Calculated properties

Al2Y2Sc3N7 (space group R-3m) by TASK -> hole conductivity effective mass (directional harmonic mean) 0.460 mₑ